Computed values

Task: estimate the HSE06 + transition-state theory with a kT/h prefactor result for a near-interface Si dangling bond with three N back-bonds at Si$_3$N$_4$ on both polar faces of Al$_{0.25}$Ga$_{0.75}$N (5.1 Å into the amorphous Si3N4 from interface 2, the N face, (000-1), of Al0.25Ga0.75N against Si3N4, total charge 0, reaction: Si-H + H′2 → Si-H′ + HH′) (remark: one path at one site in one model; the products have a lower arrangement; not checked against measurements).
Answer: log10 of the zero-point-corrected reverse rate per second (at 125 °C) 5.9 and log10 of the zero-point-corrected reverse rate per second (at 400 °C) 9.0

Q: What does r2SCAN+rVV10 + transition-state theory with a kT/h prefactor give for a Si dangling bond (backed by three Si, a model of the Pb1 centre) near the interface of SiO$_2$ on a Si(001) substrate (0.6 Å into the Si from interface 2, total charge 0, reaction: Si-H + H2O → Si-OH + H2) (remark: one path at one site in one model; the products have a lower arrangement; not checked against measurements)?
A: The log10 of the zero-point-corrected reverse rate per second (at 125 °C) is -5.8 and the log10 of the zero-point-corrected reverse rate per second (at 400 °C) is 2.1.

Q: What does HSE06 + transition-state theory with a kT/h prefactor give for V_O near the a-Al$_2$O$_3$/a-InGa$_3$Zn$_2$O$_8$ interface (2.6 Å into the amorphous InGa3Zn2O8 from interface 1, total charge +1, reaction: H in the O vacancy → the vacancy + H on a nearby anion) (remark: one path at one site in one model; the products have a lower arrangement; not checked against measurements)?
A: The log10 of the zero-point-corrected reverse rate per second (at 125 °C) is 3.7 and the log10 of the zero-point-corrected reverse rate per second (at 400 °C) is 7.7.

Q: What does HSE06 + transition-state theory with a kT/h prefactor give for V_O near the a-HfO$_2$/a-InGaZnO$_4$ interface (0.0 Å into the amorphous HfO2 from interface 1, total charge +2, reaction: H in the O vacancy + H on a nearby anion → the vacancy + H2) (remark: one path at one site in one model; may include a change elsewhere in the stack; the products have a lower arrangement; not checked against measurements)?
A: The log10 of the zero-point-corrected reverse rate per second (at 125 °C) is 4.8 and the log10 of the zero-point-corrected reverse rate per second (at 400 °C) is 8.4.

Q: What does RPBE + transition-state theory with a kT/h prefactor give for an O vacancy near the amorphous-Al$_2$O$_3$/bixbyite-In$_2$O$_3$(001) interface (7.2 Å into the bixbyite In2O3 from interface 2, total charge 0, reaction: the O vacancy + H2 → 2 H on its cations) (remark: one path at one site in one model; an end point may not be fully relaxed; not checked against measurements)?
A: The log10 of the zero-point-corrected reverse rate per second (at 125 °C) is 0.0 and the log10 of the zero-point-corrected reverse rate per second (at 400 °C) is 5.5.

Q: What does HSE06 + transition-state theory with a kT/h prefactor give for an N vacancy near the interface of Si3N4 on Si(001) (2.1 Å into the amorphous Si3N4 from interface 1, total charge +2, reaction: H in the N vacancy → the vacancy + H on a nearby anion) (remark: one path at one site in one model; more than one step, with one saddle converged; the products have a lower arrangement; not checked against measurements)?
A: The log10 of the zero-point-corrected reverse rate per second (at 125 °C) is 3.9 and the log10 of the zero-point-corrected reverse rate per second (at 400 °C) is 7.8.

Q: What does HISS + transition-state theory with a kT/h prefactor give for a threefold-coordinated Si atom (Si_3≡Si•) near the interface of HfO$_2$/SiO$_2$ on Si(001) (0.4 Å into the Si from interface 1, the upper (001) face of Si against SiO2, total charge +1, reaction: Si-H + H on an anion → bare Si + H2) (remark: one path at one site in one model; the products have a lower arrangement; the same calculation in HSE06 missed its lab check)?
A: The log10 of the zero-point-corrected reverse rate per second (at 125 °C) is 1.8 and the log10 of the zero-point-corrected reverse rate per second (at 400 °C) is 6.6.

Task: estimate the RPBE + transition-state theory with a kT/h prefactor result for a near-interface Si dangling bond with three O neighbours in SiO$_2$ on the polar 4H-SiC surfaces (4.6 Å into the amorphous SiO2 from interface 1, the Si face, (0001), of 4H-SiC against SiO2, total charge 0, reaction: Si-H + HCl → Si-Cl + H2) (remark: one path at one site in one model; the products have a lower arrangement; not checked against measurements).
Answer: log10 of the zero-point-corrected reverse rate per second (at 125 °C) -14.3 and log10 of the zero-point-corrected reverse rate per second (at 400 °C) -2.9

Task: estimate the r2SCAN+rVV10 + transition-state theory with a kT/h prefactor result for a Si_3≡Si• centre near the interface of SiO$_2$ on Si$_{0.75}$Ge$_{0.25}$(001) strained to Si (0.8 Å into the Si0.75Ge0.25 from interface 2, total charge 0, reaction: Si• + NH3 → Si-NH2 + H) (remark: one path at one site in one model; the bonds that change differ from those named; the released atom ends up bonded, not free; the products have a lower arrangement; not checked against measurements).
Answer: log10 of the zero-point-corrected reverse rate per second (at 125 °C) 4.5 and log10 of the zero-point-corrected reverse rate per second (at 400 °C) 8.2

Q: What does r2SCAN + transition-state theory with a kT/h prefactor give for an O vacancy near the interface of orthorhombic Hf0.5Zr0.5O2(100) on amorphous SiO2 (1.8 Å into the amorphous SiO2 from interface 1, total charge 0, reaction: Si-Si + H2 → Si-H + H-Si) (remark: one path at one site in one model; the products have a lower arrangement; not checked against measurements)?
A: The log10 of the zero-point-corrected reverse rate per second (at 125 °C) is -11.1 and the log10 of the zero-point-corrected reverse rate per second (at 400 °C) is -1.0.

Q: What does RPBE + transition-state theory with a kT/h prefactor give for host Zn-O bond close to the interface of an amorphous Al$_2$O$_3$ film on amorphous InGaZn$_4$O$_7$ (0.2 Å into the amorphous Al2O3 from interface 1, total charge 0, reaction: among the atoms of Zn-O + HF, a step that breaks Zn-O, O-H, O-Al, Al-O, Al-O, Al-O, Al-O and F-H and forms Ga-O, O-Al, O-Al, O-Al, Al-O, Al-F, Al-O, Al-O, Al-O, Al-F, Al-O and O-H) (remark: one path at one site in one model; a more direct path may be much lower; an end point may not be fully relaxed; more than one step, with one saddle converged; the products have a lower arrangement; not checked against measurements)?
A: The log10 of the zero-point-corrected reverse rate per second (at 125 °C) is 4.3 and the log10 of the zero-point-corrected reverse rate per second (at 400 °C) is 8.1.

Q: What does HSE06 + transition-state theory with a kT/h prefactor give for a near-interfacial regular Zn-O bond in model 2 of the amorphous SiO$_2$/InGaZnO$_4$ stack, both layers being amorphous (0.1 Å into the amorphous SiO2 from interface 1, total charge 0, reaction: Zn-O + H2O → Zn-OH + H-O) (remark: one path at one site in one model; not checked against measurements)?
A: The log10 of the zero-point-corrected reverse rate per second (at 125 °C) is 5.3 and the log10 of the zero-point-corrected reverse rate per second (at 400 °C) is 8.6.

Q: What does HISS + transition-state theory with a kT/h prefactor give for Si• with Ge, O and Si back bonds near the interface of HfO$_2$/SiO$_2$ on Si$_{0.75}$Ge$_{0.25}$(001) coherently strained to Si (0.6 Å into the Si0.75Ge0.25 from interface 1, the upper (001) face of Si0.75Ge0.25 against SiO2, total charge 0, reaction: Si-H + NH3 → Si-NH2 + H2) (remark: one path at one site in one model; an end point may not be fully relaxed; more than one step, with one saddle converged; the path dips below its end; the products have a lower arrangement; not checked against measurements)?
A: The log10 of the zero-point-corrected reverse rate per second (at 125 °C) is -2.2 and the log10 of the zero-point-corrected reverse rate per second (at 400 °C) is 4.2.

Q: What does r2SCAN + transition-state theory with a kT/h prefactor give for an Ga3≡N• dangling bond near the Al$_2$O$_3$/GaN(0001) interface (1.0 Å into the GaN from interface 2, the N face, (000-1), of GaN against Al2O3, total charge +1, reaction: among the atoms of N-H + H on an anion, a step that breaks N-H, O-H, Al-O, Al-O and Al-O and forms N-H, O-Al and O-H) (remark: one path at one site in one model; a more direct path may be much lower; more than one step, with one saddle converged; not checked against measurements)?
A: The log10 of the zero-point-corrected reverse rate per second (at 125 °C) is -3.2 and the log10 of the zero-point-corrected reverse rate per second (at 400 °C) is 3.6.

Q: What does HSE06 + transition-state theory with a kT/h prefactor give for V_O near the a-HfO$_2$/a-InGaZn$_4$O$_7$ interface (2.7 Å into the amorphous InGaZn4O7 from interface 1, total charge 0, reaction: the O vacancy + H2 → 2 H on its cations) (remark: one path at one site in one model; may include a change elsewhere in the stack; not checked against measurements)?
A: The log10 of the zero-point-corrected reverse rate per second (at 125 °C) is -2.4 and the log10 of the zero-point-corrected reverse rate per second (at 400 °C) is 4.1.

Task: estimate the RPBE + transition-state theory with a kT/h prefactor result for a regular Si-Ge bond near the interface of SiO2 on Ge(001) (0.2 Å into the amorphous SiO2 from interface 2, total charge 0, reaction: Si-Ge + H2 → Si-H + H-Ge) (remark: one path at one site in one model; not checked against measurements).
Answer: log10 of the zero-point-corrected reverse rate per second (at 125 °C) 0.8 and log10 of the zero-point-corrected reverse rate per second (at 400 °C) 6.0

Task: estimate the HSE06 + transition-state theory with a kT/h prefactor result for V_O near the a-ZrO$_2$/a-SiO$_2$ interface (0.3 Å into the amorphous ZrO2 from interface 1, total charge 0, reaction: the O vacancy + H2 → 2 H on its cations) (remark: one path at one site in one model; the H2 is bound to the site; not checked against measurements).
Answer: log10 of the zero-point-corrected reverse rate per second (at 125 °C) -2.8 and log10 of the zero-point-corrected reverse rate per second (at 400 °C) 3.9

Task: estimate the r2SCAN + transition-state theory with a kT/h prefactor result for a threefold-coordinated As with a dangling bond, bonded to one As, one Ga and one In, near the interface of Al$_2$O$_3$ on the As-terminated In$_{0.5}$Ga$_{0.5}$As(001) surface (1.3 Å into the In0.5Ga0.5As from interface 1, the upper As-terminated (001) face of In0.5Ga0.5As against Al2O3, total charge +1, reaction: As-H + H in a bond of the channel → bare As + H2) (remark: one path at one site in one model; the bonds that change differ from those named; a lower spin state wasn't relaxed; not checked against measurements).
Answer: log10 of the zero-point-corrected reverse rate per second (at 125 °C) 4.4 and log10 of the zero-point-corrected reverse rate per second (at 400 °C) 8.1

Q: What does HISS + transition-state theory with a kT/h prefactor give for V_O near the a-HfO$_2$/a-In$_2$O$_3$ interface (0.6 Å into the amorphous In2O3 from interface 1, total charge +1, reaction: H in the O vacancy → the vacancy + H on a nearby anion) (remark: one path at one site in one model; an end point may not be fully relaxed; the products have a lower arrangement; not checked against measurements)?
A: The log10 of the zero-point-corrected reverse rate per second (at 125 °C) is -2.4 and the log10 of the zero-point-corrected reverse rate per second (at 400 °C) is 4.1.

Task: estimate the RPBE + transition-state theory with a kT/h prefactor result for a near-interface Ga dangling bond with three N back-bonds at SiO$_2$ on both polar faces of Al$_{0.25}$Ga$_{0.75}$N (0.6 Å into the Al0.25Ga0.75N from interface 1, the metal face, (0001), of Al0.25Ga0.75N against SiO2, total charge 0, reaction: Ga• + HCl → Ga-Cl + H) (remark: one path at one site in one model; the released atom ends up bonded, not free; an end point may not be fully relaxed; may include a change elsewhere in the stack; more than one step, with one saddle converged; not checked against measurements).
Answer: log10 of the zero-point-corrected reverse rate per second (at 125 °C) 3.7 and log10 of the zero-point-corrected reverse rate per second (at 400 °C) 7.7

Task: estimate the r2SCAN + transition-state theory with a kT/h prefactor result for a Si dangling bond (backed by three Si, a model of the Pb1 centre) near the interface of Si4O5N2 on Si(001) (1.0 Å into the Si from interface 2, total charge 0, reaction: Si• + H2O → Si-OH + H) (remark: one path at one site in one model; the bonds that change differ from those named; the released atom ends up bonded, not free; not checked against measurements).
Answer: log10 of the zero-point-corrected reverse rate per second (at 125 °C) 7.3 and log10 of the zero-point-corrected reverse rate per second (at 400 °C) 9.9

Task: estimate the HSE06 + transition-state theory with a kT/h prefactor result for V_O near the a-HfO$_2$/a-SiO$_2$ interface (5.5 Å into the amorphous HfO2 from interface 1, total charge 0, reaction: the O vacancy + H2 → 2 H on its cations) (remark: one path at one site in one model; not checked against measurements).
Answer: log10 of the zero-point-corrected reverse rate per second (at 125 °C) -15.4 and log10 of the zero-point-corrected reverse rate per second (at 400 °C) -3.6

Q: What does RPBE + transition-state theory with a kT/h prefactor give for a germanium dangling bond back-bonded to three germanium atoms near the interface of GeO$_2$ with Ge(001) (0.9 Å into the Ge from interface 1, total charge 0, reaction: Ge-H + H2O → Ge-OH + H2) (remark: one path at one site in one model; the products have a lower arrangement; not checked against measurements)?
A: The log10 of the zero-point-corrected reverse rate per second (at 125 °C) is 4.1 and the log10 of the zero-point-corrected reverse rate per second (at 400 °C) is 8.0.

Q: What does HISS + transition-state theory with a kT/h prefactor give for V_O near the a-Al$_2$O$_3$/a-In$_3$GaZn$_2$O$_8$ interface (2.6 Å into the amorphous In3GaZn2O8 from interface 1, total charge +1, reaction: H in the O vacancy → the vacancy + H on a nearby anion) (remark: one path at one site in one model; an end point may not be fully relaxed; more than one step, with one saddle converged; the products have a lower arrangement; not checked against measurements)?
A: The log10 of the zero-point-corrected reverse rate per second (at 125 °C) is -3.6 and the log10 of the zero-point-corrected reverse rate per second (at 400 °C) is 3.4.

Q: What does r2SCAN + transition-state theory with a kT/h prefactor give for V_O defect in the interface region of Al$_2$O$_3$ on Al$_{0.25}$Ga$_{0.75}$N(0001) (1.1 Å into the amorphous Al2O3 from interface 2, the N face, (000-1), of Al0.25Ga0.75N against Al2O3, total charge +1, reaction: H in the O vacancy → the vacancy + H on a nearby anion) (remark: one path at one site in one model; the products have a lower arrangement; not checked against measurements)?
A: The log10 of the zero-point-corrected reverse rate per second (at 125 °C) is 6.0 and the log10 of the zero-point-corrected reverse rate per second (at 400 °C) is 9.1.

Task: estimate the RPBE + transition-state theory with a kT/h prefactor result for a Ge dangling bond (backed by two Si and one Ge) near the interface of SiO2 on relaxed Si0.5Ge0.5(001) (0.9 Å into the Si0.5Ge0.5 from interface 1, total charge 0, reaction: Ge• + HF → Ge-F + H) (remark: one path at one site in one model; the released atom ends up bonded, not free; the products have a lower arrangement; not checked against measurements).
Answer: log10 of the zero-point-corrected reverse rate per second (at 125 °C) 3.7 and log10 of the zero-point-corrected reverse rate per second (at 400 °C) 7.7

Q: What does RPBE + transition-state theory with a kT/h prefactor give for a regular Al-O bond near the interface of amorphous Al2O3 on β-Ga2O3(-201) (1.7 Å into the amorphous Al2O3 from interface 1, total charge 0, reaction: among the atoms of Al-O + H2, a step that breaks Al-O and forms Al-H) (remark: one path at one site in one model; a more direct path may be much lower; an end point may not be fully relaxed; not checked against measurements)?
A: The log10 of the zero-point-corrected reverse rate per second (at 125 °C) is 10.3 and the log10 of the zero-point-corrected reverse rate per second (at 400 °C) is 11.6.

Task: estimate the HSE06 + transition-state theory with a kT/h prefactor result for a regular Hf-O bond near the interface of HfO2 on Si(001) (1.7 Å into the amorphous HfO2 from interface 1, the upper (001) face of Si against HfO2, total charge 0, reaction: among the atoms of Hf-O + H2, a step that breaks Si-O and H-H and forms Si-H, O-Hf and O-H) (remark: one path at one site in one model; a more direct path may be much lower; an end point may not be fully relaxed; more than one step, with one saddle converged; not checked against measurements).
Answer: log10 of the zero-point-corrected reverse rate per second (at 125 °C) 0.0 and log10 of the zero-point-corrected reverse rate per second (at 400 °C) 5.5

Q: What does r2SCAN + transition-state theory with a kT/h prefactor give for a C dangling bond (backed by three Si) near the interface of Al2O3 on 4H-SiC(0001) (1.0 Å into the 4H-SiC from interface 2, the C face, (000-1), of 4H-SiC against Al2O3, total charge 0, reaction: among the atoms of C• + H2, a step that breaks C-H and Al-H and forms C-H, Al-H and Al-H) (remark: one path at one site in one model; a more direct path may be much lower; an end point may not be fully relaxed; more than one step, with one saddle converged; the same calculation in HSE06 missed its lab check)?
A: The log10 of the zero-point-corrected reverse rate per second (at 125 °C) is 3.2 and the log10 of the zero-point-corrected reverse rate per second (at 400 °C) is 7.4.

Q: What does HSE06 + transition-state theory with a kT/h prefactor give for an N vacancy near the interface of Si2N2O on Si(001) (0.4 Å into the amorphous Si2N2O from interface 1, total charge +1, reaction: among the atoms of the N vacancy + H2, a step that breaks Si-Si and H-H and forms Si-H, Si-H and Si-H) (remark: one path at one site in one model; a more direct path may be much lower; the H2 is bound to the site; not checked against measurements)?
A: The log10 of the zero-point-corrected reverse rate per second (at 125 °C) is -9.7 and the log10 of the zero-point-corrected reverse rate per second (at 400 °C) is -0.2.

Task: estimate the HISS + transition-state theory with a kT/h prefactor result for near-interface regular oxygen atom, a-HfO$_2$ on a-In$_3$GaZn$_2$O$_8$ (1.7 Å into the amorphous In3GaZn2O8 from interface 1, total charge +1, reaction: O-H → H on another O, sought towards the channel's middle) (remark: one path at one site in one model; the products have a lower arrangement; not checked against measurements).
Answer: log10 of the zero-point-corrected reverse rate per second (at 125 °C) 8.0 and log10 of the zero-point-corrected reverse rate per second (at 400 °C) 10.3

Task: estimate the r2SCAN + transition-state theory with a kT/h prefactor result for an O vacancy near the interface of SiO2 on the polar faces of GaN (1.2 Å into the amorphous SiO2 from interface 1, the Ga face, (0001), of GaN against SiO2, total charge +1, reaction: H in the O vacancy → the vacancy + H on a nearby anion) (remark: one path at one site in one model; the products have a lower arrangement; not checked against measurements).
Answer: log10 of the zero-point-corrected reverse rate per second (at 125 °C) -2.6 and log10 of the zero-point-corrected reverse rate per second (at 400 °C) 4.0